Computed values

Compound & Symmetry & Case & experiment & Functional & Remark & Result \\
\hline
Ag3Bi2Ce & P-3m1 & - & - & GGA-PBEsol & - & DOS spin polarization near E_F 91.53 %; maximum spin magnetic moment on a single atom 0.874 μB \\
Fe7Sc2 & C2/m & - & - & GGA-PBEsol & - & DOS spin polarization near E_F 11.68 %; maximum spin magnetic moment on a single atom 2.236 μB \\
Y2Ni3MnGe4 & P-4m2 & -1.6% biaxial strain in the (001) plane & - & r²SCAN & doubtful & DOS spin polarization near E_F 8.78 %; energy difference ΔE with respect to the unstrained lattice 4.821 meV atom⁻¹ \\
Cl5Cs2Rh & P4/mmm & - & - & WC & doubtful & DOS spin polarization near E_F -19.31 % \\
LaNd2OSn & P4/mmm & -1% biaxial strain in the (001) plane & - & HSE & - & DOS spin polarization near E_F 34.94 %; maximum spin magnetic moment on a single atom 3.119 μB; average in-plane normal stress (+ tensile, − compressive) -0.976 GPa \\
Pb2FeNbO6 & Fm-3m & +2.4% uniaxial strain along [110] & unstrained PbFe0.5Nb0.5O3 (alloy, rhombohedral perovskite, R3): ordered moment 0.8 μB (polycrystal, for Fe, 77 K, neutron diffraction) & GGA-PBEsol & not the ground state & DOS spin polarization near E_F -4.42 %; maximum spin magnetic moment on a single atom 3.872 μB; energy difference ΔE with respect to the unstrained lattice 3.552 meV atom⁻¹; uniaxial stress σ (positive in tension) 4.099 GPa \\
Sr3RuO6 & R-3 & - & - & r²SCAN & - & DOS spin polarization near E_F 98.05 %; maximum spin magnetic moment on a single atom 1.508 μB \\
Co5Fe3 & Cmmm & - & - & GGA-PBEsol & - & DOS spin polarization near E_F -69.06 %; magneto-crystalline anisotropy energy per atom (positive values indicate an easy axis) 0.004 meV atom⁻¹; K_u 0.064 MJ/m³; orbital magnetic moment of the most magnetic element 0.050 μB; Hill-averaged shear modulus G_H 84.05 GPa; Hill Young's modulus E_H 224.3 GPa \\
BaO6OsPt & P-31c & - & - & GGA-PBEsol & - & DOS spin polarization near E_F 43.59 %; maximum spin magnetic moment on a single atom 1.255 μB \\
MnRu5Si4 & P4/mmm & - & - & r²SCAN & not the ground state; doubtful & DOS spin polarization near E_F 54.73 % \\
CrHf3N6Zr2 & P2/m & +2% uniaxial strain along [100] & - & GGA-PBEsol & - & DOS spin polarization near E_F -6.14 %; uniaxial stress σ (positive in tension) 6.312 GPa \\
MnO4TiV & Cm & +1.6% biaxial strain in the (010) plane & - & GGA-PBEsol & - & DOS spin polarization near E_F -57.84 %; maximum spin magnetic moment on a single atom 4.176 μB; energy difference ΔE with respect to the unstrained lattice 4.814 meV atom⁻¹; average in-plane normal stress (+ tensile, − compressive) 5.015 GPa \\
CCrN4Zr4 & I4mm & - & - & GGA-PBEsol & - & DOS spin polarization near E_F 8.08 % \\
Co3Re & P63/mmc & on the lattice of ReIr3 & - & GGA-PBEsol & - & DOS spin polarization near E_F 5.85 %; Hill-averaged shear modulus G_H 61.22 GPa; Hill Young's modulus E_H 117.1 GPa; single-crystal elastic constant C11 93.79 GPa; single-crystal elastic constant C12 -13.95 GPa; single-crystal elastic constant C13 -3.27 GPa \\
Ba6N6ORe2 & R-3 & -0.8% biaxial strain in the (0001) plane & - & GGA-PBEsol & - & DOS spin polarization near E_F 0.06 %; maximum spin magnetic moment on a single atom 0.029 μB; energy difference ΔE with respect to the unstrained lattice 1.286 meV atom⁻¹; average in-plane normal stress (+ tensile, − compressive) -1.237 GPa \\
F6RbRe & Fm-3m & - & - & DFT-LDA & - & DOS spin polarization near E_F 100 %; maximum spin magnetic moment on a single atom 1.480 μB \\
Au3CaNi2 & P6/mmm & - & - & r²SCAN & - & DOS spin polarization near E_F -43.91 %; Hill-averaged shear modulus G_H 50.64 GPa; Hill Young's modulus E_H 133.8 GPa; single-crystal elastic constant C11 176.9 GPa; single-crystal elastic constant C12 91.08 GPa; single-crystal elastic constant C13 92.35 GPa \\
AlCoHgRh & F-43m & - & - & r²SCAN & - & DOS spin polarization near E_F -19.79 %; maximum spin magnetic moment on a single atom 1.655 μB \\
V7Ga2O6 & C2/m & on the lattice of Ti7Ga2O6 & - & GGA-PBEsol & doubtful: the run may have ended in a false, metastable or unconverged electronic or spin state & DOS spin polarization near E_F 13.42 %; maximum spin magnetic moment on a single atom 1.177 μB \\
HoNi3B2 & P6/mmm & - & - & MGGAC & not the ground state & DOS spin polarization near E_F -61.72 %; maximum spin magnetic moment on a single atom 3.632 μB \\
AgBr6CuIr & R3 & +2.4% biaxial strain in the (0001) plane, other dimensions held & - & rVV10 & doubtful: the smearing may have much effect on the result & DOS spin polarization near E_F -39.34 %; maximum spin magnetic moment on a single atom 0.292 μB \\
CN2Ni & P63/mmc & on the lattice of PbCN2 & - & vdW-DF-cx & - & DOS spin polarization near E_F -30.69 %; maximum spin magnetic moment on a single atom 1.418 μB \\
Ni4Pt5Rh & P4/mmm & - & - & GGA-PBEsol & - & DOS spin polarization near E_F -25.96 %; Hill-averaged shear modulus G_H 104.7 GPa; Hill Young's modulus E_H 276.3 GPa; single-crystal elastic constant C11 417.2 GPa; single-crystal elastic constant C12 172.4 GPa; single-crystal elastic constant C13 205.8 GPa \\
Al2CuInO5 & P3m1 & on the lattice of Sc2CuInO5 & - & revTPSS & doubtful & DOS spin polarization near E_F -60.21 % \\
Pd2Co3In3 & P-62m & on the lattice of Pd2Au3In3 & - & GGA-PBEsol & - & DOS spin polarization near E_F -71.63 %; maximum spin magnetic moment on a single atom 1.770 μB \\
AgCrF5 & Immm & spins ferromagnetic & - & r²SCAN & - & DOS spin polarization near E_F 83.05 %; maximum spin magnetic moment on a single atom 2.225 μB \\
Co7Sn & Fm-3m & - & - & WC & - & DOS spin polarization near E_F -70.62 %; maximum spin magnetic moment on a single atom 1.776 μB \\
InO4Ru & P21/c & +3% biaxial strain in the (001) plane & - & mBEEF & - & DOS spin polarization near E_F 48.98 %; maximum spin magnetic moment on a single atom 1.970 μB \\
HfS6VZr & P312 & - & - & r2SCAN+D3(BJ) & - & DOS spin polarization near E_F 98.12 %; maximum spin magnetic moment on a single atom 1.220 μB \\
Pt4NiCd & P4/mmm & - & - & MGGAC & doubtful & DOS spin polarization near E_F -30.53 % \\
VRu4Ge3 & I4/mmm & - & - & GGA-PBEsol & doubtful & DOS spin polarization near E_F 72.97 % \\
Ba2PbRuS6 & P4/mmm & at 1 GPa & - & mBEEF & doubtful & DOS spin polarization near E_F -54.02 % \\